Formula & Space group & Functional & Result \\
\hline
In$_2$GaN$_3$ & P$\bar{3}$m1 & PBEsol & minimum optical phonon frequency ω$_{min}$ at the Γ point (imaginary modes negative) 105.5 cm^-1 \\
IrPTe & Pca2$_1$ & PBEsol & total (electronic + ionic) dielectric constant 24 \\
ordered SiSe$_{0.5}$S$_{1.5}$ & P$\bar{3}$m1 & LDA & electron effective mass 0.36 mₑ \\
Nb$_4$Al$_3$ & P6/mmm & PET-MAD-S 1.6 (machine-learned potential) & atomic volume 17 Å3/atom \\